Formula & Space group & Method & Remark & Energy of mixing ΔE$_{mix}$ (reference states: ZnO and LaO, both in space group F$\bar{4}$3m) [meV/atom] \\
\hline
ZnLa$_{3}$O$_{4}$ & P$\bar{4}$3m & MACE-MPA-0 (machine-learned potential) & doubtful: the cell and its end members may not have kept one structure & -100.2 \\